Calculated properties

## Al4P3As (R3m), +6.75% shear strain between [1-100] and [0001]
BLYP results
hole mass (harmonic mean over directions): 0.326 m_e
energy relative to the unstrained cell: 13.94 meV/atom
shear stress: 2.970 GPa

## 27R-SiC, biaxially strained by +2% in the (0001) plane
GFN1-xTB (tight binding) results
hole mass (harmonic mean over directions): 0.762 m_e
energy relative to the unstrained cell: 13.36 meV/atom
mean in-plane stress, positive in tension: 9.162 GPa
experiment: unstrained SiC (α, P63mc): hole mass = 1 m_e (weighted average)

## ZrGeSi2O8 (C2, #5), biaxially strained by -1.5% in the (100) plane
DFT (PBEsol) results
remark: doubtful
hole mass (harmonic mean over directions): 3.142 m_e

## ordered Sn0.75Si0.25C (P-43m, #215), biaxially strained by -0.8% in the (001) plane
LAK results
hole mass (harmonic mean over directions): 0.500 m_e
energy relative to the unstrained cell: 1.674 meV/atom
mean in-plane stress, positive in tension: -2.256 GPa

## defect chalcopyrite CdGa2Se4 (I-4, #82)
DFT-LDA results
hole mass (harmonic mean over directions): 0.246 m_e

## strontium titanium tin oxide (SrTi2SnO6) (P4/mmm, #123)
SCAN results
remark: doubtful
hole mass (harmonic mean over directions): 0.829 m_e

## scandium lutetium aluminum selenide (ScLuAl2Se6) (P21/c, #14)
DFT (PBEsol) results
hole mass (harmonic mean over directions): 0.314 m_e

## gallium aluminum arsenide (Ga2AlAs3) (Imm2, #44)
DFT (PBEsol) results
hole mass (harmonic mean over directions): 0.129 m_e

## silver lithium chloride (AgLiCl2) (R-3m, #166)
DFT (PBEsol) results
hole mass (harmonic mean over directions): 0.965 m_e

## palladium niobium sulfide (Pd3Nb2S8) (Pbam, #55), keeping the Pd3Nb2Se8 lattice
optB88-vdW results
remark: doubtful: a control may not isolate what it is meant to, or may not be quite as described
hole mass (harmonic mean over directions): 0.953 m_e

## magnesium zinc oxide (Mg2ZnO3) (C2/m, #12), biaxially strained by -1% in the (010) plane
DFT (PBEsol) results
hole mass (harmonic mean over directions): 1.323 m_e
energy relative to the unstrained cell: 2.474 meV/atom
mean in-plane stress, positive in tension: -3.656 GPa

## ordered Ga1.5Al0.5O3 (R3, #146), biaxially strained by +1.6% in the (0001) plane
DFT (PBE) results
hole mass (harmonic mean over directions): 1.687 m_e

## AlInC3N6 (R3c)
DFT-LDA results
hole mass (harmonic mean over directions): 1.656 m_e

## rubidium sodium sulfide (RbNa5S6) (Amm2, #38), biaxially strained by +3% in the (010) plane
DFT (PBEsol) results
hole mass (harmonic mean over directions): 1.161 m_e

## hafnium tin oxide (HfSnO4) (I41/a, #88), at p = 8 GPa
r2SCAN meta-GGA results
remark: doubtful
hole mass (harmonic mean over directions): 1.980 m_e

## sodium indium chloride (NaInCl4) (R-3m, #166)
PBEsol+D3(BJ) results
remark: doubtful
hole mass (harmonic mean over directions): 1.636 m_e

## GaAl2BN4 (P3m1, #156)
DFT (PBE) results
hole mass (harmonic mean over directions): 0.658 m_e

## BaH2GeO4 (I-42d, #122), keeping the SrH2GeO4 lattice
vdW-DF-cx results
remark: doubtful
hole mass (harmonic mean over directions): 3.562 m_e

## ordered Cd0.5Zn0.5Te (P3m1, #156), biaxially strained by +1% in the (0001) plane
DFT (PBE) results
hole mass (harmonic mean over directions): 0.169 m_e
energy relative to the unstrained cell: 1.197 meV/atom
mean in-plane stress, positive in tension: 0.707 GPa

## tetragonal perovskite BaTiO3
DFT (PBE) results
remark: doubtful
hole mass (harmonic mean over directions): 1.237 m_e

## tetragonal γ-LiAlO2, biaxially strained by -1.6% in the (001) plane
DFT (PBE) results
hole mass (harmonic mean over directions): 2.442 m_e
energy relative to the unstrained cell: 2.166 meV/atom
mean in-plane stress, positive in tension: -1.991 GPa

## lanthanum yttrium aluminum oxide (LaYAl2O6) (P-3m1, #164)
DFT (PBEsol) results
hole mass (harmonic mean over directions): 1.710 m_e
shear modulus (Hill average): 63.57 GPa
Young's modulus (Hill average): 169.4 GPa
elastic constant C11: 209.1 GPa
elastic constant C12: 130.4 GPa

## ordered CdS0.8Se0.2 (R3m, #160)
DFT-LDA results
hole mass (harmonic mean over directions): 0.305 m_e

## SiGe5N8 (Pm), -1.5% uniaxial strain along [010], other dimensions held
DFT-LDA results
remark: doubtful
hole mass (harmonic mean over directions): 3.759 m_e

## CdGa2GeN4 (I-4, #82), biaxially strained by -0.75% in the (001) plane
DFT (PBEsol) results
remark: doubtful
hole mass (harmonic mean over directions): 0.304 m_e

## SnGeSi4N8 (Pm, #6), -2.4% strain applied along the [100] axis
DFT (PBE) results
hole mass (harmonic mean over directions): 1.557 m_e
energy relative to the unstrained cell: 4.161 meV/atom
uniaxial stress, positive in tension: -4.480 GPa

## Sn2Zr2SSe7 (P3m1, #156)
rev-vdW-DF2 results
hole mass (harmonic mean over directions): 0.282 m_e

## sodium lutetium titanium oxide (NaLuTi2O6) (Amm2, #38), at p = 2.5 GPa
WC results
hole mass (harmonic mean over directions): 1.408 m_e

## manganese aluminum telluride (MnAl2Te4) (I-42m, #121), shear strain of +3.6% between the [001] and [100] directions
DFT (PBEsol) results
hole mass (harmonic mean over directions): 0.707 m_e
largest spin moment on one atom: 4.120 μB

## strontium iron titanium oxide (SrFe2TiO6) (R3, #146)
DFT (PBEsol) results
remark: doubtful
hole mass (harmonic mean over directions): 1.860 m_e

## indium phosphide (InP), -0.75% strain applied along the [110] axis
RPBE results
hole mass (harmonic mean over directions): 0.126 m_e
experiment: unstrained InP (F-43m): hole mass = 0.56 m_e (300 K)

## B2NP (P-6m2, #187)
PBE+D3(BJ) results
hole mass (harmonic mean over directions): 0.114 m_e
shear modulus (Hill average): 46.20 GPa
Young's modulus (Hill average): 118.8 GPa
elastic constant C11: 446.9 GPa
elastic constant C12: 231.8 GPa